At the rev-vdW-DF2 level, MoOF adsorbed on Mo(110) precovered with 7.1 N per nm² (1.12 nm² cell) (remark: the layer rearranges into a higher form than its reference, and a lower one may exist) shows a shortest Mo_ads–Mo_surf distance of 2.53 Å, a shortest O-Mo distance (adsorbate O, surface Mo) of 2.06 Å, a d_Mo–F of the adsorbed species of 1.88 Å and a d_Mo–O of the adsorbed species of 2.25 Å.